Q: What does PBE0 give for B1 Ba3 O12 P3 (Ibca)?
A: The clamped-ion dielectric permittivity ε(∞) is 2.59, the minimum optical phonon frequency at q = 0 is 28 cm⁻¹ and the max. Gamma-point phonon frequency (incl. LO/TO splitting) is 1210 cm⁻¹.

Q: What does HSE06, on the structure from r2SCAN give for orthorhombic perovskite GdGaO3?
A: The clamped-ion dielectric permittivity ε(∞) is 4.17.

Q: What does HSE06, on the structure from r2SCAN+U give for F6 Ga1 Ti1 (P-1)?
A: The clamped-ion dielectric permittivity ε(∞) is 2.23.

Q: What does DFT (r2SCAN) give for Ca1 Hf15 O31 (P1)?
A: The clamped-ion dielectric permittivity ε(∞) is 4.42, the minimum optical phonon frequency at q = 0 is 82 cm⁻¹, the max. Gamma-point phonon frequency (incl. LO/TO splitting) is 808 cm⁻¹ and the mean polar phonon frequency is 261 cm⁻¹.